DFT results

Within r²SCAN, tetragonal copper indium telluride (CuInTe2) [I-42d, No. 122] is found to have an E_f of -0.37 eV per atom. Experimentally, it has a formation enthalpy of -107.1 kJ/mol. Within r2SCAN+rVV10, orthorhombic CsInSb2As2 [C2221, No. 20] is found to have an E_f of -0.35 eV per atom. orthorhombic Ca2CrRe2O12 [Pba2, No. 32] was studied in r²SCAN, where its E_f equals -2.26 eV per atom. monoclinic trititanium pentoxide (Ti3O5) [Cc, No. 9] was studied in r2SCAN+U, where its E_f equals -3.22 eV per atom. In experiments on Ti3O5 (α), the formation enthalpy is -2460 kJ/mol, or -3.187 eV/atom (298 K).